{"compound": "MoBr₄ on Mo₃Si(110) with Si termination and an Br precoverage of 7.4 per nm²", "system": "cell cross-section 1.35 nm^2", "method": "rev-vdW-DF2", "Mo-Br bond length within the adsorbate [Å]": 2.38}